| Crystal | Symmetry | Functional | Remark | Energy relative to the Imm2 ordering with 30% unlike pairs [meV/atom] |
|---|---|---|---|---|
| Mo2As2P | Cm | HISS | doubtful: it includes the strain energy of another functional's geometry | -26.77 |